interstitial O near the interface of Al2O3 on As-terminated In0.5Ga0.5As(001), 0.2 Å into the In0.5Ga0.5As from interface 1, the upper As-terminated (001) face of In0.5Ga0.5As against Al2O3, bonded to 1 Al + 1 As at charge +2, bonded to 1 Al + 1 As at charge 0 | TASK (remark: one site in one model; shallow levels aren't counted; includes a wider rearrangement of the stack) | stable charge from the valence band maximum to the conduction band minimum of In0.5Ga0.5As 0.00 e